{"compound": "ordered Ge0.25Si0.75O2", "space_group": "P3m1", "method": "DFT-PBE", "hole effective mass (harmonic mean over directions) [m_e]": 1.792}
{"compound": "delta′-NbN", "system": "under 10 GPa pressure", "method": "DFT-r2SCAN", "DOS within ~0.2 eV of E_F [states/eV per atom]": 0.176, "average Fermi velocity [10⁵ m/s]": 4.590}